DFT results

Compound & Symmetry & Functional & Remark & Energy relative to the composition-weighted average of CdGaAsS and CdAlAsS in their R3m forms [meV/atom] \\
\hline
Cd2AlGaAs2S2 & Pm & B1WC & doubtful: it includes the strain energy of another functional's geometry & 0.875 \\